crystal & symmetry & case & functional & remark & average outward breathing displacement of the defect's nearest neighbours [Å] & largest displacement of a host atom [Å] \\
\hline
CaPd$_{2}$As$_{2}$ & #139 & neutral missing Pd atom (VPd), cell size N$_{atoms}$ = 25 & DFT-r2SCAN & - & -0.105 & 0.125 \\
MgAg$_{2}$Cd & #225 & neutral Cd on the Mg site (CdMg), cell size N$_{atoms}$ = 32 & DFT-r2SCAN & - & 0.017 & 0.017 \\
trigonal Ge3SSeTe & P3m1, No. 156 & neutral Ge on the S site (GeS), 24-atom cell & DFT-PBEsol & - & -0.041 & 0.084 \\
InAl$_{4}$Sb$_{5}$ & #8 & neutral missing Al atom (VAl) (site 4 of 4), cell size N$_{atoms}$ = 30 & DFT-PBEsol & - & -0.505 & 2.011 \\
FePtNi6 & P4/mmm & neutral Ni vacancy (next to 8 Ni and 4 Pt), 32-atom cell & DFT-PBEsol & - & -0.021 & 0.072 \\
GaAl$_{2}$P$_{3}$ & #21 & neutral missing Ga atom (VGa), cell size N$_{atoms}$ = 24 & DFT-PBEsol & - & -0.001 & 0.101 \\
MnPS3 & C2/m & neutral S-on-P antisite, 30-atom cell & rev-vdW-DF2 & - & 0.130 & 0.579 \\
FePtNi2 & Cmmm & neutral Pt vacancy, 32-atom cell & DFT-PBEsol & - & -0.063 & 0.096 \\
Al3P2As & P3m1 & neutral As-on-Al antisite (next to 1 As and 3 P), under -1.2% of biaxial strain in the (0001) plane ({111} on the underlying cubic axes), 24-atom cell & DFT-PBEsol & - & 0.106 & 0.124 \\
tetragonal double perovskite Sr$_{2}$GaSbO$_{6}$ & - & neutral missing O atom (VO) (4-fold site), cell size N$_{atoms}$ = 40 & DFT-r2SCAN & - & 0.003 & 0.217 \\
InGaO3 & R-3 & neutral Ga vacancy, 40-atom cell & DFT-PBE & - & 0.218 & 0.320 \\
LuIn$_{2}$GaO$_{6}$ & #146 & neutral In on the Ga site (InGa), cell size N$_{atoms}$ = 40 & DFT-PBE & - & 0.120 & 0.148 \\
Ga$_{2}$PSb & #160 & neutral missing Ga atom (VGa) (next to 3 P and 1 Sb), cell size N$_{atoms}$ = 32 & DFT-PBEsol & - & -0.492 & 2.063 \\
LiGaS$_{2}$ & #156 & neutral Li on the Ga site (LiGa), cell size N$_{atoms}$ = 36 & DFT-PBEsol & - & 0.074 & 0.228 \\
SnPt3SSe7 & Pm & neutral Pt vacancy (next to 1 S and 5 Se), 24-atom cell & PBE+D3(BJ) & - & -0.098 & 0.526 \\
Ag$_{4}$Bi$_{4}$Se$_{7}$S & #160 & neutral Se on the Bi site (SeBi) (next to 1 S and 5 Se), cell size N$_{atoms}$ = 32 & DFT-PBEsol & - & -0.056 & 0.405 \\
Mo2RuIrO8 & Cmmm & neutral Mo vacancy, 24-atom cell & DFT-PBE & - & 0.145 & 0.368 \\
Ti2SiGe & P2/m & neutral Si vacancy, under +1.5% of biaxial strain in the (001) plane (on the ordered crystal's own axes), 24-atom cell & DFT-PBEsol & - & -0.014 & 0.055 \\
B6P & R-3m & neutral B-on-P antisite, 28-atom cell & DFT-r2SCAN & - & -0.076 & 0.125 \\
Sr$_{2}$TiMnO$_{6}$ & #225 & neutral missing Ti atom (VTi), cell size N$_{atoms}$ = 40 & DFT-PBEsol & not the ground state & 0.143 & 0.143 \\
GaAl$_{2}$PAs$_{2}$ & #156 & neutral P on the As site (PAs) (next to 4 Al), cell size N$_{atoms}$ = 24 & DFT-PBE & - & -0.059 & 0.067 \\
CoCl$_{2}$ & #12 & neutral missing Cl atom (VCl), cell size N$_{atoms}$ = 36 & rVV10 & - & 0.230 & 0.258 \\
AlBN$_{2}$ & #160 & neutral missing B atom (VB), cell size N$_{atoms}$ = 28 & DFT-PBE & - & 0.195 & 0.496 \\
Ba$_{2}$AlSbO$_{6}$ & #123 & neutral missing O atom (VO) (next to 1 Al and 1 Sb), cell size N$_{atoms}$ = 30 & DFT-PBE & - & 0.094 & 0.267 \\
Al$_{3}$As$_{2}$Sb & #119 & neutral missing As atom (VAs), cell size N$_{atoms}$ = 54 & DFT-r2SCAN & - & -0.164 & 0.274 \\
WMoC & #156 & neutral missing W atom (VW), cell size N$_{atoms}$ = 27 & DFT-PBEsol & - & -0.058 & 0.059 \\
BaTiS$_{3}$ & #6 & neutral missing S atom (VS) (5-fold site), cell size N$_{atoms}$ = 30 & DFT-PBE & - & 0.085 & 0.373 \\
In$_{2}$Al$_{2}$P$_{3}$As & #1 & neutral P on the Al site (PAl) (next to 2 As and 2 P), biaxial ε$_{∥}$ = +0.5%, (001) plane in the ordered lattice's basis, cell size 32 atoms & DFT-PBEsol & - & 0.032 & 0.099 \\
CaF2-type CoSi$_{2}$ & - & neutral missing Si atom (VSi), cell size N$_{atoms}$ = 24 & DFT-PBE & - & -0.011 & 0.012 \\
MnP-type PtSi & - & neutral missing Pt atom (VPt), cell size N$_{atoms}$ = 32 & DFT-PBE & - & -0.112 & 0.246 \\
Nb$_{2}$Mo$_{2}$Ge$_{3}$Si$_{5}$ & #38 & neutral missing Si atom (VSi) (next to 1 Ge, 3 Mo, 2 Nb and 4 Si), cell size N$_{atoms}$ = 36 & DFT-r2SCAN & - & 0.034 & 0.118 \\
Zn7S4Se2Te & R3m & neutral S vacancy (site 3 of 4), 42-atom cell & DFT-r2SCAN & - & -0.204 & 0.696 \\